Br6 Ru1 Se2 in C2/m / r2SCAN+rVV10 / average atomic basin volume of ruthenium from Bader analysis 15.8 Å³ / average atomic basin volume of selenium from Bader analysis 21.1 Å³ / average atomic basin volume of bromine from Bader analysis 32.7 Å³
Cs2PoBr4Cl2 in I4/mmm / r2SCAN+rVV10 / average atomic basin volume of cesium from Bader analysis 38.2 Å³ / average atomic basin volume of polonium from Bader analysis 19.6 Å³ / average atomic basin volume of bromine from Bader analysis 38.0 Å³ / average atomic basin volume of chlorine from Bader analysis 33.5 Å³
Ir1 Mg6 Rh2 in P-3m1 / DFT-r2SCAN / average atomic basin volume of magnesium from Bader analysis 6.3 Å³ / average atomic basin volume of rhodium from Bader analysis 39.8 Å³ / average atomic basin volume of iridium from Bader analysis 31.4 Å³
Tl2PbSiO4 in Pmn21 / r2SCAN+rVV10 / average atomic basin volume of thallium from Bader analysis 29.8 Å³ / average atomic basin volume of lead from Bader analysis 23.1 Å³ / average atomic basin volume of silicon from Bader analysis 2.9 Å³ / average atomic basin volume of oxygen from Bader analysis 15.6 Å³
Ag4 F7 Pd1 in P1 / DFT-r2SCAN / average atomic basin volume of silver from Bader analysis 17.5 Å³ / average atomic basin volume of palladium from Bader analysis 14.5 Å³ / average atomic basin volume of fluorine from Bader analysis 12.5 Å³
C4H8BNaO4 in C2/c / r2SCAN+rVV10 / average atomic basin volume of sodium from Bader analysis 8.8 Å³ / average atomic basin volume of hydrogen from Bader analysis 6.8 Å³ / average atomic basin volume of boron from Bader analysis 1.2 Å³ / average atomic basin volume of carbon from Bader analysis 7.5 Å³ / average atomic basin volume of oxygen from Bader analysis 14.3 Å³
F5 H8 N2 V1 in Pnma / r2SCAN+U+rVV10 / average atomic basin volume of nitrogen from Bader analysis 14.6 Å³ / average atomic basin volume of hydrogen from Bader analysis 2.4 Å³ / average atomic basin volume of vanadium from Bader analysis 7.8 Å³ / average atomic basin volume of fluorine from Bader analysis 14.5 Å³
Ba1 Br6 In2 Sn1 in R3 / r2SCAN+rVV10 / average atomic basin volume of barium from Bader analysis 28.8 Å³ / average atomic basin volume of indium from Bader analysis 32.0 Å³ / average atomic basin volume of tin from Bader analysis 26.2 Å³ / average atomic basin volume of bromine from Bader analysis 37.9 Å³
S1 Se1 Sn1 in Pmn2_1 / r2SCAN+rVV10 / average atomic basin volume of tin from Bader analysis 15.5 Å³ / average atomic basin volume of selenium from Bader analysis 30.8 Å³ / average atomic basin volume of sulfur from Bader analysis 27.9 Å³
K3Ac(BO3)2 in P-3m1 / DFT-r2SCAN / average atomic basin volume of potassium from Bader analysis 20.2 Å³ / average atomic basin volume of actinium from Bader analysis 22.5 Å³ / average atomic basin volume of boron from Bader analysis 1.8 Å³ / average atomic basin volume of oxygen from Bader analysis 18.4 Å³
Ba4 Ca1 Mg1 in P4/mmm / DFT-r2SCAN / average atomic basin volume of barium from Bader analysis 51.8 Å³ / average atomic basin volume of calcium from Bader analysis 65.5 Å³ / average atomic basin volume of magnesium from Bader analysis 55.1 Å³
Ga4 Ge1 Se7 in Pc / r2SCAN+rVV10 / average atomic basin volume of gallium from Bader analysis 14.4 Å³ / average atomic basin volume of germanium from Bader analysis 26.7 Å³ / average atomic basin volume of selenium from Bader analysis 32.3 Å³
Sc4AsP2Se in P2/m / DFT-r2SCAN / average atomic basin volume of scandium from Bader analysis 10.8 Å³ / average atomic basin volume of arsenic from Bader analysis 29.5 Å³ / average atomic basin volume of phosphorus from Bader analysis 27.6 Å³ / average atomic basin volume of selenium from Bader analysis 28.5 Å³
Al3 Au4 Ca1 in P4/mmm / DFT-r2SCAN / average atomic basin volume of calcium from Bader analysis 14.4 Å³ / average atomic basin volume of gold from Bader analysis 27.6 Å³ / average atomic basin volume of aluminum from Bader analysis 10.7 Å³
Cl3 Ga1 Na1 in P2_1/m / r2SCAN+rVV10 / average atomic basin volume of sodium from Bader analysis 9.3 Å³ / average atomic basin volume of gallium from Bader analysis 14.7 Å³ / average atomic basin volume of chlorine from Bader analysis 33.8 Å³
VPS4 in C2/m / r2SCAN+rVV10 / average atomic basin volume of vanadium from Bader analysis 9.8 Å³ / average atomic basin volume of phosphorus from Bader analysis 10.4 Å³ / average atomic basin volume of sulfur from Bader analysis 25.8 Å³